DFT results

| Formula | Space group | Method | Remark | Result |
|---|---|---|---|---|
| La$_{3}$NiGa$_{8}$Al$_{2}$ | Pmmm, No. 47 | r2SCAN meta-GGA | - | real part ε$_{1}$ of the complex permittivity for 633 nm light 3.7; absorptive part ε$_{2}$ of the complex permittivity for 633 nm light 23 |
| Y$_{6}$C$_{2}$PSe$_{3}$ | C2/m, No. 12 | r2SCAN meta-GGA | - | real part ε$_{1}$ of the complex permittivity for 633 nm light 8.7; absorptive part ε$_{2}$ of the complex permittivity for 633 nm light 5.6 |
| SrNi$_{2}$In | R-3m, No. 166 | r2SCAN meta-GGA | - | absorptive part of the interband relative permittivity at 3 eV 6.8; absorptive part of the interband relative permittivity at 5 eV 3.2 |
| NaZn4P3 | R-3m | r2SCAN meta-GGA | - | energy above hull (E$_{hull}$) 0.0 meV atom⁻¹; E$_{coh}$ 2.53 eV atom⁻¹; D$_{calc}$ 4.25 g/cm³ |
| CuGaAl$_{6}$ | P4/mmm, No. 123 | r2SCAN meta-GGA | - | DOS(E$_{F}$) 0.37 per eV per atom |
| Ta$_{2}$NbTe$_{4}$Se$_{2}$ | P3m1, No. 156 | r²SCAN+rVV10 | - | DOS(E$_{F}$) 0.45 per eV per atom |
| Bi$_{2}$MgSnO$_{6}$ | R3, No. 146 | r2SCAN meta-GGA | - | 15 component of the elastic stiffness tensor in Voigt notation -3.3 GPa |
| SrCuSbS$_{3}$ | P2$_{1}$/m, No. 11 | r²SCAN shifted to the HSE06 gap | - | computed optical absorption onset relative to E$_{g}$ 0.57 eV; direct absorption onset at α = 10 μm⁻¹ 2.92 eV; α$_{dir}$(589 nm) 0.52 per μm; ideal PCE at 0.5 μm absorber thickness (direct transitions only) 14.5 % |
| NbSe$_{2}$ICl | P-1, No. 2 | r²SCAN+rVV10 | - | Nb 4d electron count per atom (filled states) 4.0; Se 4p electron count per atom (filled states) 4.1; barycentre of the filled part of the Se 4p band referenced to the valence band edge E$_{v}$ -3.64 eV; I 5p electron count per atom (filled states) 5.2; barycentre of the filled part of the I 5p band referenced to the valence band edge E$_{v}$ -2.34 eV; Cl 3p electron count per atom (filled states) 5.4 |
| Ag$_{2}$AuAlF$_{6}$ | C2/m, No. 12 | r2SCAN meta-GGA | - | average Ag Bader charge 0.75 e; average Au Bader charge 0.62 e; average Al Bader charge 2.64 e; average F Bader charge -0.79 e |
| Sc$_{3}$Mg$_{3}$PdAu$_{2}$ | P-62m, No. 189 | r2SCAN meta-GGA | - | heat of formation -0.6 eV atom⁻¹ |
| ScHf$_{2}$Zn$_{3}$ | P4/mmm, No. 123 | r2SCAN meta-GGA | - | absorptive part of the interband relative permittivity at 0.5 eV 17; absorptive part of the interband relative permittivity at 0.75 eV 17; absorptive part of the interband relative permittivity at 1 eV 22; absorptive part of the interband relative permittivity at 1.25 eV 27; absorptive part of the interband relative permittivity at 1.5 eV 28; absorptive part of the interband relative permittivity at 2 eV 23 |
| Nb$_{2}$Rh$_{5}$Si | Pbam, No. 55 | r2SCAN meta-GGA | - | real part ε$_{1}$ of the complex permittivity for 633 nm light 18; absorptive part ε$_{2}$ of the complex permittivity for 633 nm light 29 |
| Y$_{2}$Co$_{2}$SnC | Immm, No. 71 | r2SCAN meta-GGA | - | Y-site V$_{zz}$ 4.72 ×10²¹ V/m²; EFG asymmetry parameter η at the Y site 0.36; Co-site V$_{zz}$ -2.37 ×10²¹ V/m²; EFG asymmetry parameter η at the Co site 0.47; Co NQCC (absolute value) 24.0 MHz; highest pure quadrupole resonance frequency of cobalt 5.03 MHz |
| Ti5Ta4Nb | C2/m | r2SCAN meta-GGA | - | 44 component of the elastic stiffness tensor in Voigt notation 53.8 GPa; 55 component of the elastic stiffness tensor in Voigt notation 40.8 GPa; 66 component of the elastic stiffness tensor in Voigt notation 34.2 GPa; 15 component of the elastic stiffness tensor in Voigt notation -1.0 GPa; 25 component of the elastic stiffness tensor in Voigt notation -4.0 GPa; 35 component of the elastic stiffness tensor in Voigt notation 1.4 GPa |
| Ba$_{4}$Mn$_{3}$ScO$_{12}$ | R-3m, No. 166 | r²SCAN+U | - | 11 component of the elastic stiffness tensor in Voigt notation 225 GPa; 12 component of the elastic stiffness tensor in Voigt notation 77.7 GPa; 13 component of the elastic stiffness tensor in Voigt notation 66.4 GPa; 33 component of the elastic stiffness tensor in Voigt notation 259 GPa; 44 component of the elastic stiffness tensor in Voigt notation 43.9 GPa; 14 component of the elastic stiffness tensor in Voigt notation -2.4 GPa |
| Cs$_{2}$KMg$_{2}$H$_{7}$ | I4/mmm, No. 139 | r2SCAN meta-GGA | - | valence-band separation E$_{v1}$ − E$_{v2}$ 0.14 eV |
| Tl$_{3}$Sm$_{2}$TbS$_{6}$ | C2/m, No. 12 | HSE06 hybrid DFT | 4f levels left out | computed band gap E$_{g}$ 2.2 eV |
| Ca8Rh2Ga | Cm | r2SCAN meta-GGA | - | Rh 4d electron count per atom (filled states) 9.1; mean energy of the filled rhodium 4d states measured from the Fermi level -1.85 eV; Ga 4s electron count per atom (filled states) 1.7; mean energy of the filled gallium 4s states measured from the Fermi level -5.66 eV; Ga 4p electron count per atom (filled states) 3.5; mean energy of the filled gallium 4p states measured from the Fermi level -1.10 eV |
| HfTaNb2 | Fm-3m | r2SCAN meta-GGA | - | L* value 73; redness (a*) 17; b* value 5; chroma in the CIE L*a*b* colour space 18 |
| NiRh$_{5}$S$_{8}$ | F-43m, No. 216 | r2SCAN meta-GGA | - | L* value 74; redness (a*) -1; b* value -2; chroma in the CIE L*a*b* colour space 2 |
| BaYPdSe$_{3}$ | P2$_{1}$/m, No. 11 | r²SCAN+rVV10 | - | real part ε$_{1}$ of the complex permittivity for 633 nm light 8.1; absorptive part ε$_{2}$ of the complex permittivity for 633 nm light 2.5 |
| ordered SrCu$_{2}$Sb$_{1.5}$As$_{0.5}$ | P-4m2, No. 115 | r2SCAN meta-GGA | - | heat of formation -0.5 eV atom⁻¹ |
| NaDyNiWO6 | P21 | r²SCAN+U | - | 44 component of the elastic stiffness tensor in Voigt notation 74.4 GPa; 55 component of the elastic stiffness tensor in Voigt notation 70.8 GPa; 66 component of the elastic stiffness tensor in Voigt notation 79.6 GPa; 15 component of the elastic stiffness tensor in Voigt notation 4.7 GPa; 25 component of the elastic stiffness tensor in Voigt notation -2.7 GPa; 35 component of the elastic stiffness tensor in Voigt notation 11.6 GPa |